DFT results

[r²SCAN] ThCo₄Sn (F4̄3m): density = 10.24 g/cm³, cohesive energy = 4.69 eV/atom, states at Fermi level = 1.63 per eV per atom
[r²SCAN] melilite-type Ba₂CoGe₂O₇: density = 5.02 g/cm³, energy above competing phases = 3 meV/atom, cohesive energy = 5.32 eV/atom
[r²SCAN+rVV10] CsAuCd₂P₂ (C2/m): density = 6.28 g/cm³, cohesive energy = 2.71 eV/atom
[PBE] rhombohedral LaNiO₃: density = 7.10 g/cm³, energy above competing phases = -47 meV/atom, cohesive energy = 5.82 eV/atom, states at Fermi level = 0.35 per eV per atom; vs observed: density = 7.219 g/cm³ (rhombohedral)
[PBE] LaMgAg (P-62m): density = 5.66 g/cm³, energy above competing phases = -35 meV/atom, cohesive energy = 3.03 eV/atom, states at Fermi level = 1.10 per eV per atom
[r²SCAN] RaMn2O4 (Cmmm): density = 6.90 g/cm³, energy above competing phases = 261 meV/atom, cohesive energy = 4.87 eV/atom
[r²SCAN] CsLiCd₃O₄ (Pm), nonmagnetic calculation: density = 6.04 g/cm³, cohesive energy = 3.20 eV/atom
[r²SCAN] TaB₄ (P6₃/mmc): density = 8.53 g/cm³, cohesive energy = 6.80 eV/atom, states at Fermi level = 0.24 per eV per atom